Simulation summary

heavily silicon-doped AlAs (F-43m, 1.4×10²¹ dopant atoms/cm³ on 6.25% of the arsenic sites) (periodic impurity array (q = 0), undoped r2SCAN latt. params., site sym. -43m) was studied in r2SCAN (remark: not checked against measurements), where its mean nearest-neighbour distance of silicon equals 2.428 Å, its displacement Δr of Si relative to the host lattice site equals 0.00 Å and its average distance from the original host atom to its nearest neighbors before substitution equals 2.459 Å.